Simulation summary

crystal, system, theory, remark, log10 of the uptake rate on W(110) over that on fluorinated Si3N4 (150 °C), log10 of the uptake rate on W(110) over that on fluorinated Si3N4 (250 °C), log10 of the uptake rate on W(110) over that on fluorinated Si3N4 (350 °C)
bare W(110) versus amorphous Si3N4 with 4.3 F and 4.3 NH per nm², "initial uptake of tetrakis(dimethylamido)hafnium with no inhibitor, p_precursor = 10 Pa", transition-state theory on r²SCAN+rVV10 (no better than guessing on published processes), "this method missed its lab check on sticking probabilities; first steps on ideal surfaces, not a film's selectivity; one patch of a glass that a learned potential made; the slab has a lower form; this approach missed its lab check on selectivity; uptake on W(110) may be too high", 0.7, 2.4, 3.6